Calculated properties

According to HSE06 with spin–orbit coupling, holes in triclinic ordered GeSe0.875S0.125 in P-1 has a S at carrier concentration 1e+18 cm⁻³ and T = 600 K of 631 μV/K, a S at carrier concentration 1e+19 cm⁻³ and T = 600 K of 434 μV/K, a S at carrier concentration 1e+20 cm⁻³ and T = 600 K of 242 μV/K and a S at carrier concentration 1e+21 cm⁻³ and T = 600 K of 84 μV/K.
According to HSE06 with spin–orbit coupling, electrons in LiBiO2 in Ibam has a S at carrier concentration 1e+18 cm⁻³ and T = 600 K of -631 μV/K, a S at carrier concentration 1e+19 cm⁻³ and T = 600 K of -433 μV/K, a S at carrier concentration 1e+20 cm⁻³ and T = 600 K of -237 μV/K and a S at carrier concentration 1e+21 cm⁻³ and T = 600 K of -70 μV/K.
According to HSE06 with spin–orbit coupling, conduction electrons in LiNbO3-type magnesium metastannate has a S at carrier concentration 1e+18 cm⁻³ and T = 600 K of -438 μV/K, a S at carrier concentration 1e+19 cm⁻³ and T = 600 K of -245 μV/K and a S at carrier concentration 1e+20 cm⁻³ and T = 600 K of -88 μV/K.
According to HSE06 with spin–orbit coupling, holes in monoclinic niobium diphosphide in C2/m has a S at carrier concentration 1e+18 cm⁻³ and T = 600 K of 19 μV/K, a S at carrier concentration 1e+19 cm⁻³ and T = 600 K of 24 μV/K, a S at carrier concentration 1e+20 cm⁻³ and T = 600 K of 58 μV/K and a S at carrier concentration 1e+21 cm⁻³ and T = 600 K of 56 μV/K.
At the r2SCAN with spin–orbit coupling level, conduction electrons in gunningite (ZnSO4·H2O) shows a S at carrier concentration 1e+18 cm⁻³ and T = 600 K of -495 μV/K, a S at carrier concentration 1e+19 cm⁻³ and T = 600 K of -299 μV/K and a S at carrier concentration 1e+20 cm⁻³ and T = 600 K of -125 μV/K.
According to HSE06 with spin–orbit coupling, holes in triclinic NbSe2Cl2 in P-1 has a S at carrier concentration 1e+18 cm⁻³ and T = 600 K of 717 μV/K, a S at carrier concentration 1e+19 cm⁻³ and T = 600 K of 518 μV/K, a S at carrier concentration 1e+20 cm⁻³ and T = 600 K of 321 μV/K and a S at carrier concentration 1e+21 cm⁻³ and T = 600 K of 126 μV/K.
At the HSE06 with spin–orbit coupling level, conduction electrons in tetragonal ordered In0.5Al0.5Te in I4/mcm shows a S at carrier concentration 1e+18 cm⁻³ and T = 600 K of 24 μV/K, a S at carrier concentration 1e+19 cm⁻³ and T = 600 K of -166 μV/K and a S at carrier concentration 1e+20 cm⁻³ and T = 600 K of -125 μV/K.
According to HSE06 with spin–orbit coupling, holes in double perovskite Ba2ScSbO6 has a S at carrier concentration 1e+18 cm⁻³ and T = 600 K of 805 μV/K, a S at carrier concentration 1e+19 cm⁻³ and T = 600 K of 606 μV/K, a S at carrier concentration 1e+20 cm⁻³ and T = 600 K of 408 μV/K and a S at carrier concentration 1e+21 cm⁻³ and T = 600 K of 212 μV/K.